Simulation summary

fragmentation of a free CO molecule into C⁺ + O⁻ by inelastic electron scattering
functional: r2SCAN-D4//ωB97X-D3(BJ)
remark: not checked against measurements
0 K thermochemical threshold energy: 21.09 eV

gas-phase dissociative ionization e⁻ + AlHMe2 → AlHMe + CH3⁺ + 2 e⁻
functional: B2GP-PLYP-D3(BJ)//ωB97X-D3(BJ)
remark: not checked against measurements
0 K thermochemical threshold energy: 13.23 eV

electron ionization of gaseous S(NH$_2$)$_2$ with neutral loss of H$_2$NS to leave NH$_2$⁺ and 2 free electrons
functional: PBE0-D3(BJ)//ωB97X-D3(BJ)
remark: not checked against measurements
0 K thermochemical threshold energy: 13.57 eV

gas-phase dissociative electron attachment e⁻ + Ru(acac) → Ru + acac⁻, acac: acetylacetonato
functional: ωB97M-V//ωB97X-D3(BJ)
remark: not checked against measurements; a ground state's spin is unsure; an atom's spin-orbit lowering may be too small
0 K thermochemical threshold energy: 0.75 eV

gas-phase dissociative ionization e⁻ + Hf(NMe2)2(OH) → Hf(NMe2)2⁺ + OH + 2 e⁻
functional: ωB97M-V//ωB97X-D3(BJ)
remark: not checked against measurements
0 K thermochemical threshold energy: 11.23 eV

neutral Cl loss channel in DEA to gaseous SnCl$_2$(NH$_3$) leaving SnCl(NH$_3$)⁻ as a loosely bound complex
functional: CCSD(T)//ωB97X-D3(BJ)
remark: not checked against measurements
0 K thermochemical threshold energy: 3.20 eV

gas-phase dissociative electron attachment e⁻ + SnMe2(NH2) → SnMe(NH2)⁻ + CH3
functional: B2GP-PLYP-D3(BJ)//ωB97X-D3(BJ)
remark: not checked against measurements
0 K thermochemical threshold energy: 0.84 eV

gas-phase ion-pair dissociation e⁻ + AlH$_2$I → AlHI⁺ + H⁻ + e⁻
functional: ωB97M-V//ωB97X-D3(BJ)
remark: not checked against measurements
0 K thermochemical threshold energy: 9.82 eV

gas-phase dissociative ionization e⁻ + SbH2(vinyl) → SbH2 + C2H3⁺ + 2 e⁻
functional: B2GP-PLYP-D3(BJ)//ωB97X-D3(BJ)
remark: not checked against measurements
0 K thermochemical threshold energy: 11.31 eV

gas-phase ion-pair formation e⁻ + SiH(OEt) → Si(OEt)⁺ + H⁻ + e⁻
functional: CCSD(T)//ωB97X-D3(BJ)
remark: not checked against measurements
0 K thermochemical threshold energy: 8.55 eV

gas-phase dissociative electron attachment e⁻ + SiI(NMe2)2 → SiI(NMe2) + NMe2⁻
functional: r2SCAN-D4//ωB97X-D3(BJ)
remark: not checked against measurements
0 K thermochemical threshold energy: 1.64 eV

the gas-phase dissociative ionization e⁻ + Zn(nBu) → Zn⁺ + nBu + 2 e⁻
functional: CCSD(T)//ωB97X-D3(BJ)
remark: not checked against measurements
0 K thermochemical threshold energy: 9.96 eV